{"compound": "MnNi3Ga2", "space_group": "P-3m1", "system": "+0.75% biaxial strain in the (0001) plane", "method": "SevenNet-0 (machine-learned potential)", "strain energy [meV per atom]": 1.169, "average in-plane stress (tensile positive) [GPa]": 2.035}
{"compound": "orthorhombic tin monosulfide", "space_group": "Pnma, #62", "system": "+1% biaxial strain in the (100) plane", "method": "r2SCAN", "strain energy [meV per atom]": 1.112, "average in-plane stress (tensile positive) [GPa]": 0.681}
{"compound": "ordered Hg0.8Zn0.2Se0.4Te0.6", "space_group": "R3m, #160", "system": "-1% biaxial strain in the (11-20) plane", "method": "LC-ωPBE+SOC", "strain energy [meV per atom]": 1.851, "average in-plane stress (tensile positive) [GPa]": -1.003}
{"compound": "BeZn4S3Te2", "space_group": "R3m", "system": "-2% biaxial strain in the (10-10) plane", "method": "r2SCAN", "strain energy [meV per atom]": 6.518, "average in-plane stress (tensile positive) [GPa]": -2.365}
{"compound": "zirconium germanate", "space_group": "Cmmm, #65", "system": "+3% biaxial strain in the (001) plane, other dimensions held", "method": "r2SCAN", "strain energy [meV per atom]": 27.73, "average in-plane stress (tensile positive) [GPa]": 12.21}
{"compound": "MgCN2", "space_group": "P63/mmc", "system": "+2.25% shear strain between [1-100] and [11-20]", "method": "PBEsol", "strain energy [meV per atom]": 0.878, "τ_shear [GPa]": 1.153}
{"compound": "ordered In0.75Ga0.25Se0.75S0.25", "space_group": "Cm, #8", "system": "+1.5% uniaxial strain along [001]", "method": "r²SCAN+D3(BJ)", "strain energy [meV per atom]": 1.308, "longitudinal stress in uniaxial tension (+) or compression (−) [GPa]": 1.018}
{"compound": "alpha-cobalt", "space_group": "P6_3/mmc, #194", "system": "+4.5% shear strain between [1-100] and [0001]", "method": "EAM (force field)", "strain energy [meV per atom]": 4.411, "τ_shear [GPa]": 2.840}
{"compound": "MgAl2O4 spinel", "space_group": "Fd-3m", "system": "-4.5% uniaxial strain along [111]", "method": "rigid-ion Morse (force field)", "strain energy [meV per atom]": 18.12, "longitudinal stress in uniaxial tension (+) or compression (−) [GPa]": -13.43}
{"compound": "ZnCdMgO3", "space_group": "P3m1, #156", "system": "-1% biaxial strain in the (0001) plane", "method": "PBEsol+U", "strain energy [meV per atom]": 2.148, "average in-plane stress (tensile positive) [GPa]": -1.891}
{"compound": "lithium niobite", "space_group": "P6_3/mmc, #194", "system": "+2.4% biaxial strain in the (11-20) plane, other dimensions held", "method": "PBEsol", "strain energy [meV per atom]": 11.54, "average in-plane stress (tensile positive) [GPa]": 8.324}
{"compound": "L21 AlCo2Ta", "system": "-2.25% uniaxial strain along [110], other dimensions held", "method": "EAM (force field)", "strain energy [meV per atom]": 4.495, "longitudinal stress in uniaxial tension (+) or compression (−) [GPa]": -4.819}
{"compound": "calcite-type zinc carbonate", "system": "-2% biaxial strain in the (11-20) plane", "method": "PBEsol", "strain energy [meV per atom]": 5.205, "average in-plane stress (tensile positive) [GPa]": -4.623}
{"compound": "Sc2GaN3", "space_group": "I4/mmm", "system": "+2% biaxial strain in the (001) plane", "method": "PBEsol", "strain energy [meV per atom]": 9.028, "average in-plane stress (tensile positive) [GPa]": 6.696}
{"compound": "ordered ZnGePSb0.5As0.5", "space_group": "P1, #1", "system": "+2.4% biaxial strain in the (001) plane", "method": "PBEsol", "strain energy [meV per atom]": 8.129, "average in-plane stress (tensile positive) [GPa]": 2.365}
{"compound": "NaICl2", "space_group": "C2/c, #15", "system": "-1% biaxial strain in the (001) plane", "method": "WC", "strain energy [meV per atom]": 0.528, "average in-plane stress (tensile positive) [GPa]": -0.165}
{"compound": "beta-tellurium trioxide", "system": "-3% biaxial strain in the (11-20) plane", "method": "MS-B86bl", "strain energy [meV per atom]": 22.43, "average in-plane stress (tensile positive) [GPa]": -9.881}
{"compound": "AlGaInN3", "space_group": "P3m1, #156", "system": "+2% uniaxial strain along [0001], other dimensions held", "method": "PET-OMAD-S (machine-learned potential)", "strain energy [meV per atom]": 5.199, "longitudinal stress in uniaxial tension (+) or compression (−) [GPa]": 6.678}
{"compound": "tetragonal yttrium niobate", "space_group": "I4_1/a, #88", "system": "+0.8% biaxial strain in the (001) plane", "method": "PET-OMAD-S (machine-learned potential)", "strain energy [meV per atom]": 1.559, "average in-plane stress (tensile positive) [GPa]": 2.533}
{"compound": "delafossite CuInO2", "space_group": "R-3m", "system": "+1.5% uniaxial strain along [11-20]", "method": "AM05", "strain energy [meV per atom]": 1.217, "longitudinal stress in uniaxial tension (+) or compression (−) [GPa]": 1.876}
{"compound": "orthorhombic barium disilicide", "system": "-0.8% biaxial strain in the (010) plane", "method": "PBEsol", "strain energy [meV per atom]": 0.734, "average in-plane stress (tensile positive) [GPa]": -0.540}
{"compound": "SnCsF2Br", "space_group": "Cm, #8", "system": "-1.5% uniaxial strain along [010]", "method": "PBEsol+D3(BJ)", "strain energy [meV per atom]": 0.637, "longitudinal stress in uniaxial tension (+) or compression (−) [GPa]": -0.464}
{"compound": "Pb4SSe2Te", "space_group": "P4/mmm", "system": "-0.5% biaxial strain in the (001) plane", "method": "r2SCAN", "strain energy [meV per atom]": 0.650, "average in-plane stress (tensile positive) [GPa]": -0.698}
{"compound": "AlB4N5", "space_group": "I-4m2, #119", "system": "-1% uniaxial strain along [110]", "method": "r2SCAN", "strain energy [meV per atom]": 1.211, "longitudinal stress in uniaxial tension (+) or compression (−) [GPa]": -5.380}